Simulation summary

formula	case	theory	remark	net Bader charge on the O atom involved in the reaction at the transition state [e]	net Bader charge on the Si atom involved in the reaction at the transition state [e]	net Bader charge on the C atom involved in the reaction at the transition state [e]	net Bader charge on the F atom involved in the reaction at the transition state [e]
a-SiO₂ surface at a coverage of 4.1 F nm⁻²	etch step (*O)3SiF + CF4(g) → (*O)2SiF2 + *OCF3 (CF4 breaking the Si-O back bond), 1.45 nm² slab cell, reaction at the Si with starting bonds of 1.56 Å to F and 1.61, 1.62 and 1.64 Å to O, of which the 1.64 Å one is cleaved	r2SCAN+rVV10	one patch of a glass that a learned potential made; one site of one small amorphous model; the surface is metastable, as it has a lower form; charges from the smooth valence density	-1.55	3.28	2.61	-0.82